Calculated properties

Q: What does HSE give for the Rb$_{2}$Cd$_{2}$SSe$_{2}$ (110) surface in C2/m, #12 (8.1 Å film)?
A: The computed E$_{g}$^dir is 2.712 eV.

Q: What does LDA give for AlB$_{3}$As$_{4}$ in R3m, #160 (remark: doubtful: the gap is so narrow that the bands may be crossed or inverted)?
A: The computed E$_{g}$^dir is 0.849 eV.

Q: What does HSEsol give for a thin film exposing the (010) face of BeZnS$_{2}$ (about 12 Å thick ({10-10} on the underlying hexagonal axes))?
A: The computed E$_{g}$^dir is 4.297 eV.

Q: What does HSE give for the Ba$_{2}$ZnSn (110) surface in Fm$\bar{3}$m, #225 (11.6 Å film) (remark: doubtful: the gap is so narrow that the bands may be crossed or inverted)?
A: The computed E$_{g}$^dir is 0.372 eV.

Task: estimate the HSE result for BNbO$_{4}$ in F$\bar{4}$3m, #216.
Answer: computed E$_{g}$^dir 6.462 eV

Task: estimate the vdW-DF2 result for the CaPSe$_{3}$ (100) surface in P2$_{1}$/c, #14 (11.3 Å film).
Answer: computed E$_{g}$^dir 1.992 eV

Q: What does GGA-PBEsol give for the SnSiO$_{4}$ (010) surface in Cmmm, #65 (6.4 Å film)?
A: The computed E$_{g}$^dir is 1.733 eV.

Q: What does r²SCAN give for a free-standing 2D crystal of Ga$_{2}$SeS in Imm2, #44 (1 layer)?
A: The computed E$_{g}$^dir is 2.772 eV.

Q: What does HISS give for a free-standing 2D crystal of As$_{2}$Se$_{3}$ (arsenic selenide) in P$\bar{3}$m1, #164 (2 layers)?
A: The computed E$_{g}$^dir is 1.369 eV and the directional harmonic mean hole mass ⟨1/m$_{h}$*⟩⁻¹ is 0.319 m_0.
Measurements on bulk As2Se3 (phase not stated) find a smallest direct gap of 2.2 eV (single crystal, optical absorption and photoconduction).

Task: estimate the GGA-PBEsol result for the (10$\bar{1}$0) facet of Mg$_{3}$N$_{2}$ (magnesium nitride) in P6$_{3}$/mmc, #194 (12.0 Å film).
Answer: computed E$_{g}$^dir 0.314 eV
As measured, bulk Mg3N2 (anti-bixbyite, Ia-3) has a band gap of 2.8 eV.

Task: estimate the GGA-PBEsol result for the rock-salt tin(II) telluride (11$\bar{2}$0) surface (13.3 Å film).
Answer: computed E$_{g}$^dir 0.355 eV
When bulk SnTe (NaCl type, Fm-3m) is measured, the band gap is 0.18 eV (at L).

Q: What does HSE give for the (11$\bar{2}$0) facet of CaHfO$_{3}$ (calcium hafnate) in R$\bar{3}$, #148 (11.0 Å film)?
A: The computed E$_{g}$^dir is 5.311 eV.

Task: estimate the HISS result for the (11-20) surface of Y5CN4 in R-3m (3.4 Å film) (remark: doubtful: the k-points may have missed a band edge, or a crossing of bands).
Answer: computed E$_{g}$^dir 0.642 eV

Q: What does r²SCAN give for the GaAl$_{3}$P$_{2}$Sb$_{2}$ (010) surface in Cm, #8 (10.3 Å film)?
A: The computed E$_{g}$^dir is 1.268 eV.

Q: What does r²SCAN give for the Al$_{4}$PAsSb$_{2}$ (010) surface in Cm, #8 (6.2 Å film)?
A: The computed E$_{g}$^dir is 0.451 eV.

Task: estimate the HISS result for the (11-20) surface of La2AsSb in P63/mmc (11.0 Å film) (remark: doubtful: the gap is so narrow that the bands may be crossed or inverted).
Answer: computed E$_{g}$^dir 0.356 eV

Q: What does sX-LDA give for the BeCu$_{2}$Br$_{4}$ (100) surface in I$\bar{4}$2m, #121 (11.2 Å film)?
A: The computed E$_{g}$^dir is 4.308 eV.

Task: estimate the r²SCAN result for the AgTlO$_{2}$ (11$\bar{2}$0) surface in R$\bar{3}$m, #166 (5.1 Å film).
Answer: computed E$_{g}$^dir 0.586 eV

Q: What does HISS+SOC give for CaTlI$_{3}$ in P2$_{1}$/m, #11?
A: The computed E$_{g}$^dir is 3.986 eV.

Task: estimate the HSE result for the LaPtAs (110) surface in I4$_{1}$md, #109 (7.4 Å film).
Answer: computed E$_{g}$^dir 0.466 eV

Q: What does HSE give for the (100) surface of CsCuSe in Cmcm (8.2 Å film)?
A: The computed E$_{g}$^dir is 1.256 eV.

Task: estimate the HSE06+D3 result for HfSnS$_{4}$ in Pmc2$_{1}$, #26.
Answer: computed E$_{g}$^dir 1.877 eV

Task: estimate the HSE06+D3 result for In$_{2}$Po$_{5}$ in C2/m, #12.
Answer: computed E$_{g}$^dir 0.972 eV

Q: What does HSE give for a thin film exposing the (11$\bar{2}$0) face of KIrS$_{2}$ (about 11 Å thick (on the ordered crystal's own axes), with Ag for the outermost K)?
A: The computed E$_{g}$^dir is 1.503 eV.

Q: What does GGA-PBEsol give for the Cs$_{2}$Li$_{3}$I$_{5}$ (010) surface in C2/m, #12 (7.0 Å film)?
A: The computed E$_{g}$^dir is 3.571 eV.

Task: estimate the HSE result for K$_{2}$CaSn$_{2}$S$_{4}$ in C2/m, #12.
Answer: computed E$_{g}$^dir 1.716 eV

Task: estimate the HSE result for Rb2TiCl4Br2 in I4/mmm.
Answer: computed E$_{g}$^dir 3.152 eV

Q: What does GGA-PBEsol give for the (100) surface of BaCuBSe3 in C2/m (5.1 Å film)?
A: The computed E$_{g}$^dir is 0.885 eV.

Task: estimate the HSE result for SrAgTaS4 in P21/m (remark: doubtful: it relaxed to a cell whose proportions differ from the given one's by over 8%).
Answer: computed E$_{g}$^dir 3.334 eV

Q: What does r2SCAN+D3(BJ)-ATM give for the (11-20) surface of CaSnTeO6 in P312 (10.6 Å film)?
A: The computed E$_{g}$^dir is 2.198 eV.

Q: What does HISS give for the HgZn$_{3}$S$_{3}$Se (11$\bar{2}$0) surface in R3m, #160 (5.9 Å film)?
A: The computed E$_{g}$^dir is 3.148 eV.

Q: What does HISS give for the Cd$_{5}$S$_{2}$Se$_{2}$Te (010) surface in Cm, #8 (6.4 Å film)?
A: The computed E$_{g}$^dir is 2.792 eV.